First-principles data

Crystal & System & Functional & Remark & E_ads before reaction (negative = bound) [eV] \\
\hline
2×1 reconstruction of the clean Si(001) surface & reaction SiH3CH3(g) → SiH2CH3* + H* (dissociative adsorption) at neighbouring atoms of two dimers in one row (bare Si and bare Si), periodic surface cell, 2.36 nm² & r2SCAN+rVV10 & not checked against measurements & -0.61 \\